With HSE06, we obtain for ordered Cd0.25Hg0.75Te (R3m) a calculated E_gap of 0.2 eV.
With HSE06, we obtain for Ti2CuIn (P4/mmm) (remark: doubtful) a largest local spin magnetic moment μ_spin of 0.888 Bohr magnetons.
With PBEsol, we obtain for TiRh2Pd (P4/mmm) a DOS within ~0.2 eV of E_F of 0.784 states/eV per atom, a ⟨v_F⟩ of 4.084 10⁵ m/s, a G_VRH of 131.8 GPa, a VRH-averaged elastic modulus E of 334.9 GPa, an elastic modulus C11 of 371.8 GPa and an elastic modulus C12 of 169.1 GPa.
With AM05, we obtain for BeAlB (F-43m) a DOS within ~0.2 eV of E_F of 0.041 states/eV per atom.
Calculations on CaAgSeCl (R-3m) ((0001)-plane biaxial strain: -1.5%) with rVV10 yield a V/N of 25 Å3/atom.
Calculations on RuLiO3 (Pmmm) with PBEsol+DMFT yield a calculated E_gap of 0.0 eV.
Calculations on Al2In2NAsSb2 (Fmm2) with r2SCAN yield a ΔH_f of -0.3 eV/atom.
Calculations on Pb2TeI2 (R-3m) with LDA yield a V/N of 36 Å3/atom.
Calculations on Ca8CdPd3 (P422) with MACE-MPA-0 (machine-learned potential) yield a lowest zone-center optical phonon frequency (negative if imaginary) of 13.72 cm^-1.
Calculations on Sc6Sn2O (Fm-3m) with HSE12 yield a calculated E_gap of 0.0 eV.
With PBEsol, we obtain for ordered W0.375Mo0.625 (P4/mmm) a V/N of 15 Å3/atom.
Calculations on CaIrO3-type MgGeO3 ((010)-plane biaxial strain: -2%) with r2SCAN yield an energy relative to the unstrained structure of 11.81 meV per atom and an average of the two in-plane principal stresses (tension taken as positive) of -10.80 GPa.
With WC, we obtain for BC8 Si ((001)-plane biaxial strain: -1.6%) a calculated E_gap of 0.0 eV. Measurements on unstrained Si (BC8, Ia-3) find a band gap of 0.03 eV (direct).
With PBEsol, we obtain for ScAl2N3 (P-6m2) (under uniaxial strain of -1.5% in the [1-100] direction) (remark: without LO-TO splitting) an ω_max(Γ) of 766 cm^-1.
With r2SCAN, we obtain for LaTiC (Pmmn) (on the lattice of LaScC) (remark: doubtful) an isotropically averaged Drude plasma energy of 2.676 eV.
Calculations on NiRu2Al3 (P-3m1) with M11-L yield a calculated E_gap of 0.0 eV.